When Al₃BGa₂P₆ (P3m1, trigonal) is calculated with DFT (PBE), the V/N is 19.4 Å³ per atom.

When Nd₂O₂S (P3̄m1, trigonal) is calculated with DFT (PBEsol), the net magnetization is 1.20 μ_B/atom.

We ran PET-MAD-S 1.6+D3(BJ) (machine-learned potential) on In2NP (P3m1) and found that its E_form is -0.10 eV atom⁻¹.

We ran rev-vdW-DF2 on titanium chromium boride (TiCrB) (P6̄2m, hexagonal) (cell parameters taken from TiCrP) and found that its calculated band gap is 0.00 eV.

We ran PET-MAD-S 1.6 (machine-learned potential) on ordered TiW₀.₅Mo₀.₅Al₆ (I4/mmm, tetragonal) (at 3 GPa) and found that its V/N is 14.7 Å³ per atom.

We ran DFT (PBE) on Ge₂N₄Sn (P2₁/m, monoclinic) and found that its mass density is 5.349 g/cm³, its mean distance to the closest neighbouring atom is 1.887 Å, its a-axis length is 8.368 Å, its length of lattice vector b is 3.227 Å, its c-axis lattice parameter is 8.430 Å and its conventional unit-cell parameter β is 119.2 °.

We ran DFT (PBE) on WFe2Al (Fm-3m) (remark: not the ground state) and found that its density of states within about 0.2 eV of the Fermi energy is 0.811 states/eV per atom, its ⟨vF⟩ is 1.855 10⁵ m/s, its spin polarisation near the Fermi level is 89.80 %, its modulus of rigidity (Hill average) is 60.86 GPa, its Young's modulus E in the Hill approximation is 168.4 GPa and its elastic constant C11 is 262.9 GPa.

We ran DFT (PBE) on β-CsI₃Pb and found that its reciprocal of the direction-averaged inverse hole effective mass is 0.237 m0.